DFT results

- amorphous form of InGaZnO₄, O atom (bonded to 2 Ga; to 1 In and 2 Ga without the defect; 1.56 Å from the defect) at interstitial H (charge -1; as a hydroxyl; nearest metals Ga at 2.4 Å, Ga at 2.5 Å, Ga at 2.7 Å, In at 2.8 Å and Ga at 2.9 Å): DFT-r2SCAN (remark: such values missed their lab check; a learned potential made the glass; it may ionize in a larger cell; metals trap two of the electrons, and in HSE06 such forms are almost never as stable as charge +1) electric quadrupole coupling constant C_Q of the O-17 nucleus -3.62 MHz, asymmetry parameter η of the electric field gradient tensor 0.55